## CaMgAgY (space group F-43m)
hybrid DFT (HSE06) results
bulk modulus: 40 GPa